formula & symmetry & theory & ΔE$_f$ [eV/atom] \\
\hline
CsPd$_2$P$_4$ & No. 139 & r2SCAN & -0.43 \\
In$_4$Al$_4$SbAs$_7$ & No. 3 & r²SCAN+rVV10 & -0.44 \\
Ag$_8$In$_8$SbTe$_7$S$_7$At & No. 1 & HSEsol & -0.38 \\
KSmTe$_2$ & No. 166 & r²SCAN+rVV10 & -1.67 \\
Hf$_6$Pd$_{16}$Ge$_7$ & No. 225 & LDA & -0.72 \\
CaTi$_4$Sn$_3$O$_{12}$ & No. 99 & r2SCAN & -2.71 \\
Cu$_2$BeSiTeS$_3$ & No. 7 & HSE06 & -0.60 \\
Cr$_{10}$Rh$_3$Al$_2$ & No. 139 & r2SCAN & -0.15 \\
MgTa$_6$O$_{16}$ & No. 25 & r2SCAN & -3.06 \\
Y$_4$AlSe$_2$ & No. 63 & r²SCAN+rVV10 & -1.29 \\
Sr$_2$NiSbO$_6$ & No. 87 & r2SCAN & -2.16 \\
Ti$_8$SnSi$_{15}$O$_{48}$ & No. 1 & r2SCAN & -3.03 \\
MoGaGe & No. 62 & r2SCAN & 0.00 \\
YPS4 & I41/acd & r²SCAN+rVV10 & -1.24 \\
NiPdSi & No. 62 & r2SCAN & -0.63 \\
γ-GeSi$_2$N$_4$ & - & r2SCAN & -0.80 \\